Simulation summary

r²SCAN+D3(BJ) gives Zr<sub>3</sub>S<sub>5</sub>Te [P3m1] (remark: without LO-TO splitting) a highest zone-center phonon of 342 cm⁻¹.
PET-OMAD-S+D3(BJ) (machine-learned potential) predicts that YZnPS [R-3m] (remark: without LO-TO splitting) has a highest zone-center phonon of 315 cm⁻¹.
GAM gives ordered Hg<sub>0.25</sub>Zn<sub>0.75</sub>S<sub>0.25</sub>Te<sub>0.75</sub> [P3m1] (+2.4% biaxial strain in the (10-10) plane) (remark: without LO-TO splitting) a highest zone-center phonon of 260 cm⁻¹.
PET-OMAD-S (machine-learned potential) predicts that Sc<sub>2</sub>InN<sub>3</sub> [Pmmm] (remark: without LO-TO splitting) has a highest zone-center phonon of 611 cm⁻¹.